Formula	Case	Method	Remark	Initial-state oxygen 1s core-electron binding energy minus its mean value in the film without defects [eV]	Initial-state contribution to the O 1s binding energy shift, referenced to the same atom with no defect present [eV]
amorphous InGaZnO4 (cooled at 270 K/ps)	O atom (bonded to 1 Ga and 3 Zn; to 1 Ga and 2 Zn without the defect; 2.84 Å from the defect) at interstitial H (charge -1; as a hydroxyl; nearest metals Ga at 2.6 Å, Zn at 2.6 Å, Ga at 2.7 Å, Zn at 2.7 Å and In at 3.0 Å)	DFT-r2SCAN	not checked against measurements; a learned potential made the glass; it may ionize in a larger cell; metals trap two of the electrons, and in HSE06 such forms are almost never as stable as charge +1; includes a lasting rearrangement of the glass; without the cell's charged background, about 0.2 eV higher per unit of positive charge; with the core hole its sign may differ	0.05	0.29